Calculated properties

An O atom (neighbours Zn at 1.91 Å (which has 4 O), Ga at 1.94 Å (5 O), In at 2.06 Å (5 O)) in InGaZnO₄ in a low-density amorphous state at 5.53 g/cm³ (pristine, quenched model 1, 1 eV broadening, energies calibrated against the measured ZnO peak) was studied in r²SCAN with half a core hole (remark: such values missed their lab check; a learned potential made the glass), where its O K-edge onset energy (σ = 0.25 Mb) equals 531.05 eV, its centroid energy of the O K-edge absorption spectrum between 528 and 548 eV equals 538.84 eV, its O K-edge XANES peak energy (peak 1 of 4) equals 534.5 eV, its energy of the 2nd of 4 peaks in the O K-edge XANES equals 539.0 eV, its hν at O K-edge XAS peak 3 of 4 equals 541.1 eV and its photon energy of the 4th of 4 absorption maxima at the oxygen K edge equals 546.1 eV.